Li2NbVSe4 (space group P-6m2), (11-20) surface, 8.6 Å film / DFT-PBEsol (remark: doubtful) / surface energy σ: 1.2 J/m^2
orthorhombic Pd$_{8}$GaGe$_{2}$ (space group Immm, #71), (001) surface, 17.4 Å film / PET-MAD-S 1.6 (machine-learned potential) / surface energy σ: 1.4 J/m^2
V3Mo8 (space group C2/m), (100) surface, 4.7 Å film / DFT-HSE06 (remark: doubtful: it includes the strain energy of another functional's geometry) / surface energy σ: 3.4 J/m^2
monoclinic Co$_{2}$Pt$_{3}$Ni$_{4}$ (space group C2/m, #12), (001) surface, 11.1 Å film / DFT-r2SCAN / surface energy σ: 2.3 J/m^2
InAlPSb (space group Cc), (010) surface, 4.2 Å film / PET-OMat-S (machine-learned potential) / surface energy σ: 0.4 J/m^2
hexagonal SrGa$_{5}$ (space group P6/mmm, #191), (10$\bar{1}$0) surface, 11.8 Å film / optPBE-vdW (remark: doubtful: it includes the strain energy of another functional's geometry) / surface energy σ: 0.7 J/m^2
orthorhombic Pd$_{5}$Ag$_{3}$ (space group Fmmm, #69), (110) surface, 11.4 Å film / EAM (force field) / surface energy σ: 1.3 J/m^2
LaIr (space group P63/mmc), (10-10) surface, 3.8 Å film / PET-OMAD-S (machine-learned potential) / surface energy σ: 1.1 J/m^2
La2CoNiO6 (space group R-3), (11-20) surface, 8.1 Å film / DFT-r2SCAN / surface energy σ: 1.2 J/m^2
La3IrPd2Sn3 (space group P-62m), (10-10) surface, 6.5 Å film / PET-OMat-S (machine-learned potential) / surface energy σ: 0.8 J/m^2
monoclinic InAl$_{2}$B$_{2}$As$_{5}$ (space group Cm, #8), (010) surface, 5.6 Å film / r²SCAN+SOC (remark: doubtful: it includes the strain energy of another functional's geometry) / surface energy σ: 0.8 J/m^2
ScHfIrPd (space group F-43m), (110) surface, 11.5 Å film / vdW-DF-C09 (remark: doubtful: it includes the strain energy of another functional's geometry) / surface energy σ: 1.9 J/m^2
hexagonal LaRuZn (space group P$\bar{6}$2m, #189), (10$\bar{1}$0) surface, 18.0 Å film / r²SCAN+rVV10+SOC / surface energy σ: 1.3 J/m^2
trigonal LaTiNi$_{2}$Ge$_{2}$ (space group P$\bar{3}$m1, #164), (11$\bar{2}$0) surface, 8.2 Å film / DFT-PBEsol / surface energy σ: 1.8 J/m^2
orthorhombic Ca$_{2}$PdCuAl$_{4}$ (space group Amm2, #38), (010) surface, 10.4 Å film / r²SCAN+SOC (remark: doubtful: it includes the strain energy of another functional's geometry) / surface energy σ: 1.3 J/m^2
monoclinic HgGa$_{2}$Se$_{2}$ (space group C2/m, #12), (010) surface, 9.3 Å film / DFT-r2SCAN (remark: doubtful: it includes the strain energy of another functional's geometry) / surface energy σ: 0.5 J/m^2
orthorhombic Ce$_{2}$Si$_{7}$ (space group Cmmm, #65), (110) surface, 5.7 Å film / MACE-MPA-0 (machine-learned potential) / surface energy σ: 1.0 J/m^2
B19 WIr (space group Pmma), (001) surface, 14.4 Å film / DFT-PBEsol / surface energy σ: 2.9 J/m^2
hexagonal RbY$_{2}$TlS$_{4}$ (space group P$\bar{6}$m2, #187), (11$\bar{2}$0) surface, 6.0 Å film / DFT-PBEsol / surface energy σ: 0.7 J/m^2
orthorhombic Rh$_{3}$GeBi$_{2}$ (space group Cmc2$_{1}$, #36), (100) surface, 5.8 Å film / HISS (remark: doubtful: it includes the strain energy of another functional's geometry) / surface energy σ: 0.9 J/m^2
MnRh2Sb (space group I4/mmm), (100) surface, 6.1 Å film / r²SCAN+rVV10 (remark: doubtful: it includes the strain energy of another functional's geometry) / surface energy σ: 1.8 J/m^2
tetragonal Ti$_{4}$WRu$_{3}$ (space group P4/mmm, #123), (110) surface, 4.3 Å film / DFT-HSE06 (remark: doubtful: it includes the strain energy of another functional's geometry) / surface energy σ: 2.7 J/m^2
monoclinic Sc$_{2}$Te$_{3}$ (space group P2$_{1}$/m, #11), (010) surface, 8.1 Å film / DFT-r2SCAN / surface energy σ: 0.6 J/m^2
BaPdAg2Ga4 (space group R-3m), (10-10) surface, 3.8 Å film / DFT-HSE06 (remark: doubtful: it includes the strain energy of another functional's geometry) / surface energy σ: 0.8 J/m^2
orthorhombic Cs$_{2}$PdSb$_{2}$ (space group Cmcm, #63), (010) surface, 15.1 Å film / DFT-HSE06 / surface energy σ: 0.1 J/m^2
monoclinic MgLa$_{2}$Y (space group C2/m, #12), (100) surface, 10.5 Å film / DFT-PBEsol / surface energy σ: 0.9 J/m^2
C49 TiSi$_{2}$, (110) surface, 17.0 Å film / DFT-HSE06 (remark: doubtful: it includes the strain energy of another functional's geometry) / surface energy σ: 2.0 J/m^2
hexagonal CuH (space group P6$_{3}$mc, #186), (11$\bar{2}$0) surface, 4.2 Å film / DFT-PBEsol / surface energy σ: 0.7 J/m^2
tetragonal Cd$_{2}$SSe (space group I$\bar{4}$2d, #122), (110) surface, 4.2 Å film / DFT-r2SCAN / surface energy σ: 0.3 J/m^2
tetragonal SrAuZn$_{3}$ (space group I4mm, #107), (100) surface, 8.5 Å film / DFT-HSE06 (remark: doubtful: it includes the strain energy of another functional's geometry) / surface energy σ: 0.8 J/m^2
rhombohedral NiPbF$_{6}$ (space group R$\bar{3}$, #148), (10$\bar{1}$0) surface, 4.5 Å film / DFT-PBEsol / surface energy σ: 0.3 J/m^2
TaNbMoMn (space group P4mm), (110) surface, 11.0 Å film / r²SCAN+rVV10 (remark: doubtful: the cells may be in different spin or electronic states, so their differences needn't come from the stated change) / surface energy σ: 3.2 J/m^2